{"compound": "tantalum phosphide (TaP)", "space_group": "I41md", "system": "freestanding (001) thin film (t = 2.85 nm), asymmetric slab of 20 atomic layers, Ta-terminated top surface, T = 300 K, transport along the higher-conductance in-plane <100> direction, projected onto atomic spheres", "method": "DFT (r2SCAN)", "remark": "magnetic here, unlike the bulk, perhaps spuriously; functionals differ widely on its moments", "share of the ballistic conductance (layer 19 from the top, Ta) [%]": 10.8, "share of the ballistic conductance (layer 20 from the top, P) [%]": 6.9}
{"compound": "hafnium disilicide (HfSi2)", "space_group": "Cmcm", "system": "freestanding (110) thin film (t = 0.47 nm), 8 atomic planes, both surfaces truncated at the Si plane 0.38 Å above the next Si plane, current in the [001] direction at 300 K, site-projected within atomic spheres", "method": "DFT (r2SCAN)", "share of the ballistic conductance (layer 1 from the top, Si) [%]": 8.2, "share of the ballistic conductance (layer 2 from the top, Si) [%]": 7.7, "share of the ballistic conductance (layer 3 from the top, Si) [%]": 9.5, "share of the ballistic conductance (layer 4 from the top, Hf) [%]": 24.6}
{"compound": "ditantalum nitride (Ta2N)", "space_group": "P-3m1", "system": "unsupported Ø 0.79 nm nanowire with [0001] axial orientation, made, 18 atoms/cell, cell formula Ta12N6, 300 K, I ∥ wire axis, site-projected within atomic spheres", "method": "DFT (r2SCAN)", "remark": "magnetic here, unlike the bulk, perhaps spuriously; very sensitive to the Fermi level", "share of the ballistic conductance (on the undercoordinated atoms) [%]": 78.0}
{"compound": "copper dialuminide (CuAl2)", "space_group": "I4/mcm", "system": "freestanding (110) thin film (t = 3.11 nm), 29 atomic layers, Al termination on both faces, as-cut d12 = 1.35 Å to the subsurface Al layer, ordered O overlayer on the top face, coverage 4.9 atoms nm⁻², T = 300 K, I ∥ [001], atomic-sphere projection", "method": "DFT (r2SCAN)", "share of the ballistic conductance (layer 18 from the top, Al) [%]": 1.7, "share of the ballistic conductance (layer 19 from the top, Cu) [%]": 8.3, "share of the ballistic conductance (layer 20 from the top, Al) [%]": 1.6, "share of the ballistic conductance (layer 21 from the top, Al) [%]": 3.1, "share of the ballistic conductance (layer 22 from the top, Al) [%]": 1.6, "share of the ballistic conductance (layer 23 from the top, Cu) [%]": 7.7}